Compound	Case	Functional	Remark	Result
amorphous In-Zn mixed oxide with a molar In-to-Zn ratio of 1:5	O atom (bonded to 4 Zn; 2.70 Å from the defect) at an O vacancy holding one H (charge -1; as H on metal; the missing O was bonded to 1 In and 3 Zn; nearest metals Zn at 1.8 Å, Zn at 2.0 Å, Zn at 2.2 Å, In at 2.7 Å and Zn at 3.0 Å)	HSE06 on r²SCAN geometries	such values missed their lab check; a learned potential made the glass; it may ionize in a larger cell; metals trap two of the electrons, and in HSE06 such forms are almost never as stable as charge +1; includes a lasting rearrangement of the glass	¹⁷O QCC (C_Q) 4.02 MHz
amorphous In-Ga mixed oxide with a molar In-to-Ga ratio of 1:1	O atom (bonded to 3 Ga; 2.68 Å from the defect) at an O vacancy holding one H (charge +1; as H on metal; the missing O was bonded to 1 In and 2 Ga; nearest metals Ga at 1.9 Å, Ga at 1.9 Å, In at 2.4 Å, In at 3.4 Å and Ga at 3.5 Å)	LAK on r²SCAN geometries	such values missed their lab check; a learned potential made the glass	¹⁷O QCC (C_Q) 5.54 MHz
amorphous mixed oxide of indium, gallium and zinc in the atomic proportions 3:2:1	O atom (bonded to 3 In and 1 Ga; 3.98 Å from the defect) at an O vacancy with one H 6.8 Å away (charge +1; as H on metal; the missing O was bonded to 2 In, 1 Ga and 1 Zn; the metals nearest to the vacant site are Zn at 1.9 Å, In at 1.9 Å, Ga at 2.3 Å, In at 2.5 Å and In at 3.4 Å)	DFT (r2SCAN)	such values missed their lab check; a learned potential made the glass; includes a lasting rearrangement of the glass	¹⁷O QCC (C_Q) 2.10 MHz; asymmetry parameter η of the electric field gradient tensor 0.09
amorphous mixed oxide of indium, gallium and zinc in the atomic proportions 2:3:1	O atom (bonded to 3 In; 3.07 Å from the defect) at interstitial H (charge -1; as H on metal; nearest metals In at 2.0 Å, In at 2.0 Å, Ga at 2.6 Å, Zn at 3.2 Å and In at 3.3 Å)	LAK on r²SCAN geometries	such values missed their lab check; a learned potential made the glass; usually not the lowest form at this charge	¹⁷O QCC (C_Q) 5.41 MHz
amorphous mixed oxide of indium, gallium and zinc in the atomic proportions 3:1:1	O atom (bonded to 1 In, 1 Ga and 2 Zn; 2.98 Å from the defect) at an O vacancy with one H 3.6 Å away (charge -1; as H on metal; the missing O was bonded to 3 In; the metals nearest to the vacant site are Ga at 1.7 Å, In at 1.7 Å, In at 2.3 Å, In at 3.1 Å and In at 3.1 Å)	LAK on r²SCAN geometries	such values missed their lab check; a learned potential made the glass; it may ionize in a larger cell; metals trap two of the electrons, and in HSE06 such forms are almost never as stable as charge +1	¹⁷O QCC (C_Q) -2.28 MHz
amorphous mixed oxide of indium, gallium and zinc in the atomic proportions 2:1:3	O atom (bonded to 1 In and 2 Ga; 3.04 Å from the defect) at interstitial H (charge -1; as a hydroxyl; nearest metals Zn at 2.3 Å, In at 2.5 Å, Zn at 2.6 Å, In at 2.8 Å and In at 2.8 Å)	LAK on r²SCAN geometries	such values missed their lab check; a learned potential made the glass; it may ionize in a larger cell; metals trap two of the electrons, and in HSE06 such forms are almost never as stable as charge +1	¹⁷O QCC (C_Q) 4.53 MHz
amorphous In-Ga-Zn oxide (In:Ga:Zn = 1:3:2)	O atom (bonded to 1 In, 1 Ga and 2 Zn; 2.78 Å from the defect) at an O vacancy (charge +2; the missing O was bonded to 2 Ga and 1 Zn; nearest metals Ga at 1.9 Å, Zn at 2.1 Å, Ga at 2.6 Å, Ga at 3.2 Å and Zn at 3.3 Å)	HSE06 on r²SCAN geometries	such values missed their lab check; a learned potential made the glass	¹⁷O QCC (C_Q) -4.30 MHz
amorphous In-Ga mixed oxide with a molar In-to-Ga ratio of 3:1	O atom (bonded to 4 In; 3.31 Å from the defect) at an O vacancy holding two H (charge 0; as two H on metals; the missing O was bonded to 3 In and 1 Ga; nearest metals Ga at 2.1 Å, In at 2.2 Å, In at 2.2 Å, In at 2.3 Å and In at 3.6 Å)	LAK on r²SCAN geometries	such values missed their lab check; a learned potential made the glass	¹⁷O QCC (C_Q) 2.45 MHz